First-principles data

* H-containing amorphous SiOCN (11 at.% H, simulated as Si40O40N18C10H14), reaction Si-O + HF → Si-F + H-O of one molecule with one Si-O bond, at one 1.65 Å bond picked for a low transition state, with the attacked Si bonded to 1 O, 2 N and 1 C, and the leaving O to 2 Si at an angle of 121° to the bond: r2SCAN on r2SCAN+rVV10 geometries (remark: not checked against measurements; the glass is a bond-switching model) relative energy ΔE of the reactant complex (free gas + empty glass = 0) -0.49 eV
* Si28B6P4O75 glass (a borophosphosilicate with Si, B and P in the atomic proportions 14:3:2), reaction Si-O + NH3 → Si-NH2 + H-O of one molecule with one Si-O bond, at one 1.64 Å bond picked as typical, with the attacked Si bonded to 4 O, and the leaving O to 2 Si at an angle of 128° to the bond: r2SCAN+rVV10 (remark: not checked against measurements; the glass is a bond-switching model; other bonds change too) relative energy ΔE of the reactant complex (free gas + empty glass = 0) -0.96 eV
* amorphous hydrogenated silicon nitride (SiN:H) with 20 atomic percent hydrogen (simulation cell Si44N62H26), reaction Si-N + H2S → Si-SH + H-N of one molecule with one Si-N bond, at one 1.79 Å bond picked for a low transition state, with the attacked Si bonded to 1 H and 3 N, and the leaving N to 1 H and 2 Si at angles of 119° and 126° to the bond: r2SCAN+rVV10 (remark: not checked against measurements; the glass is a bond-switching model; includes a lasting rearrangement of the glass) relative energy ΔE of the reactant complex (free gas + empty glass = 0) 0.02 eV
* porous OSG low-k dielectric (SiCOH) with Si:CH3 = 3:2 (represented by Si27C18O45H54), reaction Si-CH3 + HCl → Si-Cl + CH4 of one molecule with one Si-CH3 bond, at one 1.84 Å bond picked as typical, with the attacked Si bonded to 3 O and 1 C, and the leaving C to 3 H and 1 Si at angles of 111°, 111° and 112° to the bond: PBE0-D3(BJ) on r2SCAN+rVV10 geometries (remark: not checked against measurements; the glass is a bond-switching model) relative energy ΔE of the reactant complex (free gas + empty glass = 0) -0.32 eV
* Al2SiO5 glass, reaction Si-O + HF → Si-F + H-O of one molecule with one Si-O bond, at one 1.63 Å bond picked as typical, with the attacked Si bonded to 4 O, and the leaving O to 2 Si at an angle of 170° to the bond: PBE0-D3(BJ) on r2SCAN+rVV10 geometries (remark: not checked against measurements; a learned potential made the glass; other bonds change too; the search is unsure in glasses with a metal) relative energy ΔE of the reactant complex (free gas + empty glass = 0) -0.27 eV
* ZrSiO4 glass, reaction Zr-O + H2O → Zr-OH + H-O of one molecule with one Zr-O bond, at one 2.12 Å bond picked as typical, with the attacked Zr bonded to 7 O, and the leaving O to 3 Zr at angles of 109° and 132° to the bond: PBE0-D3(BJ) on r2SCAN+rVV10 geometries (remark: not checked against measurements; a learned potential made the glass; other bonds change too; the search is unsure in glasses with a metal; includes a lasting rearrangement of the glass) relative energy ΔE of the reactant complex (free gas + empty glass = 0) -1.28 eV
* ZrO2 glass, reaction Zr-O + H2 → Zr-H + H-O of one molecule with one Zr-O bond, at one 2.07 Å bond picked for a low transition state, with the attacked Zr bonded to 6 O, and the leaving O to 3 Zr at angles of 126° and 129° to the bond: r2SCAN+rVV10 (remark: not checked against measurements; a learned potential made the glass; other bonds change too; the search is unsure in glasses with a metal) relative energy ΔE of the reactant complex (free gas + empty glass = 0) 0.48 eV
* hydrogenated amorphous SiCN with 39 atomic percent hydrogen (simulated as Si36N22C28H54), reaction Si-N + NH3 → Si-NH2 + H-N of one molecule with one Si-N bond, at one 1.77 Å bond picked for a low transition state, with the attacked Si bonded to 3 N and 1 C, and the leaving N to 3 Si at angles of 118° and 122° to the bond: PBE0-D3(BJ) on r2SCAN+rVV10 geometries (remark: not checked against measurements; the glass is a bond-switching model) relative energy ΔE of the reactant complex (free gas + empty glass = 0) -0.39 eV
* SrTiO3 glass, reaction Ti-O + H2O → Ti-OH + H-O of one molecule with one Ti-O bond, at one 1.87 Å bond picked as typical, with the attacked Ti bonded to 4 O, and the leaving O to 2 Ti and 2 Sr at angles of 89°, 91° and 136° to the bond: r2SCAN+rVV10 (remark: not checked against measurements; a learned potential made the glass; other bonds change too; the search is unsure in glasses with a metal) relative energy ΔE of the reactant complex (free gas + empty glass = 0) 0.00 eV
* Al2O3 glass, reaction Al-O + HF → Al-F + H-O of one molecule with one Al-O bond, at one 1.85 Å bond picked for a low transition state, with the attacked Al bonded to 5 O, and the leaving O to 3 Al at angles of 92° and 145° to the bond: rev-vdW-DF2 on r2SCAN+rVV10 geometries (remark: not checked against measurements; a learned potential made the glass; the search is unsure in glasses with a metal) relative energy ΔE of the reactant complex (free gas + empty glass = 0) -0.37 eV
* a-SiO2 with OH:Si = 1:6 (Si36O75H6 cell), reaction Si-O + HCl → Si-Cl + H-O of one molecule with one Si-O bond, at one 1.6 Å bond picked as typical, with the attacked Si bonded to 4 O, and the leaving O to 2 Si at an angle of 150° to the bond: r2SCAN+rVV10 (remark: not checked against measurements; the glass is a bond-switching model) relative energy ΔE of the reactant complex (free gas + empty glass = 0) -0.43 eV
* Si2N2O glass, reaction Si-O + HCl → Si-Cl + H-O of one molecule with one Si-O bond, at one 1.6 Å bond picked as typical, with the attacked Si bonded to 3 O and 1 N, and the leaving O to 2 Si at an angle of 145° to the bond: PBE0-D3(BJ) on r2SCAN+rVV10 geometries (remark: not checked against measurements; a learned potential made the glass) relative energy ΔE of the reactant complex (free gas + empty glass = 0) 1.81 eV
* a-Si:H with 10 at.% H (H12Si108 model), reaction Si-Si + H2 → Si-H + H-Si of one molecule with one Si-Si bond, at one 2.34 Å bond picked for a low transition state, with the attacked Si bonded to 4 Si, and the leaving Si to 4 Si at angles of 93°, 104° and 139° to the bond: rev-vdW-DF2 on r2SCAN+rVV10 geometries (remark: not checked against measurements; a learned potential made the glass; some cells of the glass have a lower form) relative energy ΔE of the reactant complex (free gas + empty glass = 0) 0.25 eV
* H-free a-SiO_xC_y with 9 at.% C (cell composition Si42C10O64), reaction Si-C + NH3 → Si-NH2 + H-C of one molecule with one Si-C bond, at one 1.89 Å bond picked as typical, with the attacked Si bonded to 2 O and 2 C, and the leaving C to 4 Si at angles of 84°, 103° and 112° to the bond: r2SCAN on r2SCAN+rVV10 geometries (remark: not checked against measurements; the glass is a bond-switching model; other bonds change too) relative energy ΔE of the reactant complex (free gas + empty glass = 0) 0.73 eV
* hydrogenated amorphous silicon-carbon alloy (a-SiC:H) with 42 at.% H (model composition Si40C44H60), reaction Si-H + H2O → Si-OH + H2 of one molecule with one Si-H bond, at one 1.48 Å bond picked as typical, with the attacked Si bonded to H at 1.48, C at 1.87, C at 1.89 and C at 1.90 Å, and the leaving H to 1 Si: r2SCAN+rVV10 (remark: not checked against measurements; the glass is a bond-switching model) relative energy ΔE of the reactant complex (free gas + empty glass = 0) -0.35 eV
* Si32P4O74 supercell representing PSG with Si/P = 8, reaction P=O + HF → P(F)-OH of one molecule with one P=O bond, at one 1.45 Å bond picked for a low transition state, with the attacked P bonded to 4 O, and the double bond's O to 1 P: r2SCAN on r2SCAN+rVV10 geometries (remark: not checked against measurements; the glass is a bond-switching model) relative energy ΔE of the reactant complex (free gas + empty glass = 0) -0.50 eV